1. ferroelectric Pca2_1 Hf₀.₅Zr₀.₅O₂(001) film sandwiched between Mo(111) electrodes under short-circuit conditions, 8 cation planes thick, ordered alloy, bcc Mo strained to fit the film, abrupt single-domain model, polarization counted from cubic fluorite, at the interface that the polarization points toward: r2SCAN+rVV10 (remark: not checked against measurements; the electrode is strained by up to 6.3%; an electrode reconstructed) areal density of contacts from the film's Zr to the electrode's Mo 16.4 per nm², shortest length of contacts from the film's Zr to the electrode's Mo 2.81 Å, mean length of contacts from the film's Zr to the electrode's Mo 3.28 Å